First-principles data

We ran PBEsol on r2SCAN geometries on Al migration by the interstitial mechanism in WSi2 [I4/mmm] (remark: not checked against measurements; may not be converged with the cell's size) and found that its dissolution energy of Al at the rate-limiting saddle point (reference: bulk aluminum) is 6.88 eV.
We ran r²SCAN on Ni<sub>i</sub> diffusion in MoSi<sub>2</sub> [I4/mmm] (remark: not checked against measurements; may not be converged with the cell's size) and found that its dissolution energy of Ni at the rate-limiting saddle point (reference: bulk nickel) is 5.41 eV.